Simulation summary

triclinic Sr₁₅Co₂Sc₂Ti₆O₃₅ (P1̄) by DFT (r2SCAN) -> decomposition energy (negative if stable) 11 meV atom⁻¹
orthorhombic Sr₄HfTi₂O₁₀ (Cmcm), (010) face by the study of adsorption in HSE06 (starting from r²SCAN's structures) -> adsorption energy E_ads of CO calculated with the HSE06 hybrid functional -0.80 eV
trigonal Ti₃Pd₂AuBN₂ (P3̄m1) by DFT (r2SCAN) -> formation enthalpy -1.1 eV per atom
orthorhombic Si₂P₃H (Cmc2₁) by DFT (r2SCAN) -> theoretical density 2.30 g/cm3, cohesive energy 3.75 eV per atom
cubic Ba₄Rh₆O₁₉ (I23) by DFT (r2SCAN) (remark: the magnetic order is undecided) -> highest magnetic moment on any atom 0.81 μ_B, net magnetization 0.34 T, abs((N_↑ − N_↓)/(N_↑ + N_↓)) at EF 100 %, magnetic energy difference ΔE = E_other − EFM (lowest-energy other order) -1 meV per magnetic atom
orthorhombic K₆LiMg₄AlSb₂As₄ (C222) by r²SCAN+rVV10 -> formation enthalpy -0.8 eV per atom
rhombohedral BiCuO₃ (R3c) by r²SCAN+U -> mean atomic volume 12 Å^3/atom
monoclinic Mg₂NiO₃ (C2/m) by r²SCAN+U -> bulk elastic modulus 181 GPa